formula  space group  case  method  hole effective mass (harmonic mean over directions) [m_e]
GaVO₄ (gallium vanadate)  Cmmm, orthorhombic  under an applied pressure of 15 GPa  DFT-PBE  1.701